DFT results

- Li3LaTe3 in R-3: r2SCAN+rVV10 shifted to the HSE06 gap long-wavelength refractive index 2.43, clamped-ion dielectric permittivity ε(∞) 5.92, real part of the complex refractive index at 589 nm 2.67, optical birefringence (λ → ∞) 0.027, Δn(589 nm) 0.042, νd 6.8
- Li3Ni3IO8 in R-3m: r2SCAN+U shifted to the HSE06 gap long-wavelength refractive index 1.89, clamped-ion dielectric permittivity ε(∞) 3.57, real part of the complex refractive index at 589 nm 1.93, optical birefringence (λ → ∞) 0.086, Δn(589 nm) 0.096, photon energy at which the direct absorption coefficient reaches 1 μm⁻¹ 3.63 eV